{"formula": "Fm-3m PbTe (100)/I-42m Cu2CdSnTe4 (001)", "xc": "r²SCAN+rVV10 with HSE06 band edges", "valence offset (film less substrate) [eV]": -0.0138, "conduction offset (film less substrate) [eV]": -0.141}